formula & space group & system & method & remark & result \\
\hline
amorphous In-Zn oxide (In:Zn = 1:1) & - & Zn atom (bonded to 4 O; 2.64 Å from the defect) at interstitial H (charge -1; as H on metal; nearest metals Zn at 1.6 Å, In at 2.1 Å, In at 2.3 Å, Zn at 2.6 Å and Zn at 3.1 Å) & r²SCAN & not checked against measurements; a learned potential made the glass; usually not the lowest form at this charge; includes a lasting rearrangement of the glass; without the cell's charged background, about 0.2 eV higher per unit of positive charge; with the core hole its sign may differ & initial-state zinc 1s core-electron binding energy minus its mean value in the film without defects 0.17 eV; initial-state chemical shift of the Zn 1s XPS binding energy from the same atom's defect-free value 0.36 eV \\
C penetration into W(110) & - & C areal density 1.8 nm⁻², initial state: most stable surface site, final state: most stable subsurface site no deeper than 2.15 Å & BEEF-vdW + harmonic transition-state theory on rescaled rev-vdW-DF2 geometries and vibrations & - & lg(k/s⁻¹) at 200 °C -12.0; lg(k/s⁻¹) at 300 °C -7.7; lg(k/s⁻¹) at 400 °C -4.7 \\
α-quartz SiO2 & P3221 & interstitial Fe, net spin 4 μB at charge 0 and 3 μB at charge -1 & DD-r2SCAN & the carrier changes its orbital on the way; one vibration describes it poorly; from an extrapolated curve; such barriers missed their lab check, and real ones can be far lower & classical e⁻ capture barrier (CCD curve crossing, q_initial = 0) 0.01 eV \\
otherwise hydrogen-terminated Ge(001) 2x1 surface & - & reaction SiH2I2(g) → SiH2I* + I* (dissociative adsorption) at the two atoms of one dimer (bare Ge and bare Ge), cell cross-section 2.56 nm² parallel to the surface & transition-state theory on HSE06-D3(BJ)//r2SCAN+rVV10 with a ωB97M-V cluster correction & r2SCAN+rVV10 missed its lab check on barriers & lg(r/s⁻¹) per free surface site, gas → TS, 1 Torr, 300 °C 4.1; lg(r/s⁻¹) per free surface site, gas → TS, 1 Torr, 400 °C 3.5; lg(r/s⁻¹) per free surface site, gas → TS, 1 Torr, 500 °C 3.1; log10 of the rate constant in s⁻¹ from the adsorbed state at 300 °C 9.5; log10 of the rate constant in s⁻¹ from the adsorbed state at 400 °C 9.9; log10 of the rate constant in s⁻¹ from the adsorbed state at 500 °C 10.2 \\
SiBr_ad → Br_ad + Si_ad on the Si termination of C54-TiSi2(111) & - & - & r2SCAN+rVV10//rev-vdW-DF2 & not checked against measurements; the surface itself rearranges & energy of reaction with all species adsorbed separately -0.11 eV \\
amorphous InGaO_x (In/Ga = 2/1) & - & In atom (bonded to 6 O; 2.63 Å from the defect) at interstitial H (charge +1; as a hydroxyl; nearest metals In at 2.5 Å, In at 2.6 Å, Ga at 2.6 Å, In at 2.6 Å and In at 2.7 Å) & r²SCAN & such values missed their lab check, which had only other elements; a learned potential made the glass & ¹¹⁵In quadrupolar coupling constant C_Q -133 MHz; quadrupolar asymmetry 0.59 \\
diamond cubic Si & Fd-3m & In on Si's site, charge -1, no free-carrier scattering & PBEsol (partly with r2SCAN force constants) + T-matrix and Boltzmann transport & the same calculation in r2SCAN missed its lab check on dopants that give free carriers & phonon thermal conductivity at 300 K and a defect density of 1 × 10¹⁷ cm⁻³ 130 W/(m K); phonon heat conductivity for 1 × 10¹⁸ defects per cubic centimetre at 300 K 125 W/(m K); phonon contribution to the thermal conductivity at 300 K with 1 × 10¹⁹ defects per cm³ 106 W/(m K); lattice thermal conductivity at 300 K for a defect concentration of 1 × 10²⁰ cm⁻³ 61.6 W/(m K); 300 K lattice thermal conductivity at a defect density of 1E21 cm-3 22.3 W/(m K) \\
the aqueous cleavage of the Si-Si bond of SiH(OH)-SiH2 in the ring SiH(OH)(SiH2)3 (a cluster model of amorphous silicon) by HF2⁻ & - & 3 further explicit waters, etchant at 1 mol/L, associative path & DLPNO-CCSD(T)/CBS//B3LYP-D4 plus ωB97M-V/SMD solvation & this method missed its lab check & Gibbs free energy of the product complex relative to the separated reactants at 25 °C -144.1 kJ mol⁻¹ \\
wurtzite InN & P6_3mc & copper atom occupying an indium lattice site & DD-RSH-CAM & - & shortest Cu–N separation, defect charge +2 1.88 Å; off-centre displacement of the Cu atom at charge +2 0.82 Å; shortest Cu–N separation, defect charge 0 1.97 Å; off-centre displacement of the Cu atom at charge 0 0.42 Å \\
amorphous InGaO_x (In/Ga = 1/2) & - & O atom (bonded to 3 In and 1 Ga; to 2 In and 1 Ga without the defect; 3.57 Å from the defect) at an O vacancy (charge +2; the missing O was bonded to 1 In and 2 Ga; nearest metals Ga at 1.8 Å, Ga at 2.2 Å, In at 2.7 Å, Ga at 3.5 Å and Ga at 3.5 Å) & r²SCAN & not checked against measurements; a learned potential made the glass; includes a lasting rearrangement of the glass; without the cell's charged background, about 0.2 eV higher per unit of positive charge; with the core hole its sign may differ & initial-state oxygen 1s core-electron binding energy minus its mean value in the film without defects -0.06 eV; initial-state chemical shift of the O 1s XPS binding energy from the same atom's defect-free value -0.18 eV \\
amorphous InGaZnO4 quenched at 270 K/ps & - & O atom (bonded to 3 In and 2 Zn; 3.64 Å from the defect) at interstitial H (charge +1; as a hydroxyl; nearest metals Zn at 2.4 Å, Zn at 2.5 Å, Ga at 2.6 Å, In at 2.8 Å and Zn at 2.8 Å) & r²SCAN & not checked against measurements; a learned potential made the glass; includes a lasting rearrangement of the glass; without the cell's charged background, about 0.2 eV higher per unit of positive charge; with the core hole its sign may differ & initial-state oxygen 1s core-electron binding energy minus its mean value in the film without defects -0.13 eV; initial-state chemical shift of the O 1s XPS binding energy from the same atom's defect-free value 0.14 eV \\
bare (101) surface of anatase TiO2 & - & ordered monolayer of the sulfonic acid C12H26O3S (R-SO3H → RSO3* + H*, R = dodecyl, H* on a surface anion), molecular coverage 5.17 nm⁻², 2 per periodic cell & rev-vdW-DF2 & this kind of calculation missed its lab check; such changes were mostly too negative & coating-induced vacuum level shift without band bending -0.89 eV \\
alpha-NaHg & - & r2SCAN cell and atomic positions, with b > a > c & r2SCAN + spin-orbit coupling + Boltzmann transport with a constant relaxation time & the same calculation in r2SCAN missed its lab check on Hall coefficients for a constant mean free path; so anisotropic that a polycrystal's value can lie far from the mean & ordinary Hall coefficient R0 at 295 K in a weak field parallel to a (negative for electron-like carriers) -0.534 ×10⁻¹⁰ m³/C; weak-field ordinary Hall coefficient at 295 K with the magnetic field along the b axis -3.19 ×10⁻¹⁰ m³/C; low-field ordinary Hall coeff. (295 K, B ∥ c, n-type negative) -3.21 ×10⁻¹⁰ m³/C; ordinary Hall effect (OHE) coefficient averaged over orientations at 295 K (weak field, negative for electrons) -2.31 ×10⁻¹⁰ m³/C \\
tetragonal LaNi2Sn2 & I4/mmm & r2SCAN lattice parameters and atomic positions & LAK & - & resistivity–mean free path product for transport along a, constant-λ approximation 13.4 ×10⁻¹⁶ Ω m²; ρ₀λ product along c (constant mean free path approximation) 10.7 ×10⁻¹⁶ Ω m²; ρλ product (constant mean free path, from the direction-averaged conductivity) 12.3 ×10⁻¹⁶ Ω m² \\
first intermediate in the aqueous cleavage of the Ge-Ge bond of Ge(OH)3-GeH3 (a cluster model of germanium) by F⁻ & - & 3 further explicit waters, etchant at 1 mol/L, associative path; at this point: adduct & B3LYP-D4/C-PCM & - & distance between the central Ge and the leaving Ge 2.437 Å; internuclear separation R(Ge–F) of the new bond 1.982 Å; angle θ between the newly formed bond and the bond to the leaving group (LG) 88 degrees \\
the gas-phase reaction BH3(PH3) → BH3 + PH3 & - & - & ωB97M-V//PBE0-D3(BJ) in PySCF & this method missed its lab check & ΔH_diss(298 K) of the bond 94.9 kJ mol⁻¹ \\